Simulation summary

With r2SCAN meta-GGA, we obtain for MgAg2Zn (P4/mmm, no. 123) a calculated band gap of 0.00 eV.
With r2SCAN meta-GGA, we obtain for Zr6CoGa2H10 (P-62c, no. 190) a plasma frequency of 1.02 eV, a rms Fermi velocity of 1.72 ×10⁵ m/s, a resistivity times mean free path of 87.7 ×10⁻¹⁶ Ω m², a lowest plasma frequency of 0.88 eV, a highest plasma frequency of 1.26 eV and a resistivity times mean free path along best axis of 59.1 ×10⁻¹⁶ Ω m².
Calculations on LaMgPdGe2 (I-4m2) with r2SCAN meta-GGA yield an interband ε2 (3 eV) of 13 and an interband ε2 (5 eV) of 9.8.
Calculations on Ca3Rh8B6 (Fmmm) with r2SCAN meta-GGA yield a mean Bader charge (Ca) of 1.41 e, a mean Bader charge (Rh) of -0.47 e and a mean Bader charge (B) of -0.08 e.
Calculations on HfPdZn11 (C2/m, no. 12) with r2SCAN meta-GGA yield a plasma frequency of 5.10 eV, a rms Fermi velocity of 7.74 ×10⁵ m/s, a resistivity times mean free path of 15.4 ×10⁻¹⁶ Ω m², a lowest plasma frequency of 4.56 eV, a highest plasma frequency of 5.96 eV and a resistivity times mean free path along best axis of 12.0 ×10⁻¹⁶ Ω m².
With r2SCAN meta-GGA, we obtain for ZnSnAsP (I2_12_12_1, no. 24) a bulk modulus of 68 GPa.
Calculations on Ba6P3S (P2_1/c, no. 14) with r2SCAN+rVV10 yield a plasma frequency of 0.95 eV, a rms Fermi velocity of 2.04 ×10⁵ m/s, a resistivity times mean free path of 119 ×10⁻¹⁶ Ω m², a lowest plasma frequency of 0.84 eV, a highest plasma frequency of 1.08 eV and a resistivity times mean free path along best axis of 93.2 ×10⁻¹⁶ Ω m².
Calculations on WO2F (Pc) with r2SCAN+U shifted to the HSE06 gap yield a refractive index at long wavelengths of 3.69, an electronic permittivity of 13.6, a refractive index at 589 nm of 1.20, a birefringence at long wavelengths of 1.613, a birefringence at 589 nm of 0.748 and an onset of direct absorption at 1 per μm of 0.57 eV.
Calculations on ZnSnSbP (Cc) with r2SCAN+SOC yield a r2SCAN gap with the coupling of 0.52 eV.
Calculations on MgAg5Zn4 (P4/mmm, no. 123) with r2SCAN meta-GGA yield a mean Bader charge (Mg) of 1.56 e, a mean Bader charge (Ag) of -0.55 e and a mean Bader charge (Zn) of 0.30 e.
With r2SCAN meta-GGA, we obtain for Y2RhP (Amm2, no. 38) a colour CIELAB (L*) of 74, a colour CIELAB (a*) of 1, a colour CIELAB (b*) of 0.00 and a colour CIELAB (C*) of 1.
With r2SCAN meta-GGA, we obtain for K2VTe3O12 (R-3m, no. 166) a mean spins with what they induce (V) of 1 μB.